Computed values

* Fe5Ir4 in I4/mmm: r2SCAN meta-GGA TD-DFT reflectivity R at λ = 58.4 nm 19.0 %, TD-DFT reflectivity R at λ = 30.4 nm 1.67 %, absorption length at 58.4 nm (TDDFT) 5.7 nm, absorption length at 30.4 nm (TDDFT) 14.1 nm
* Pr-Rh-Cu compound Pr2Rh2Cu in Cmce: r2SCAN meta-GGA TD-DFT reflectivity R at λ = 58.4 nm 7.8 %, TD-DFT reflectivity R at λ = 30.4 nm 1.54 %, absorption length at 58.4 nm (TDDFT) 7.8 nm, absorption length at 30.4 nm (TDDFT) 17.1 nm
* V2P (vanadium phosphide) in Pnma: DFT-LDA TD-DFT reflectivity R at λ = 58.4 nm 34.5 %, TD-DFT reflectivity R at λ = 30.4 nm 0.54 %, absorption length at 58.4 nm (TDDFT) 9.7 nm, absorption length at 30.4 nm (TDDFT) 16.9 nm
* Pt in Fm-3m: r2SCAN meta-GGA TD-DFT reflectivity R at λ = 58.4 nm 26.6 %, TD-DFT reflectivity R at λ = 30.4 nm 3.74 %, absorption length at 58.4 nm (TDDFT) 3.6 nm, absorption length at 30.4 nm (TDDFT) 8.5 nm
* Ru2MnAl in Fm-3m: r2SCAN meta-GGA TD-DFT reflectivity R at λ = 58.4 nm 15.1 %, TD-DFT reflectivity R at λ = 30.4 nm 0.73 %, absorption length at 58.4 nm (TDDFT) 7.5 nm, absorption length at 30.4 nm (TDDFT) 24.3 nm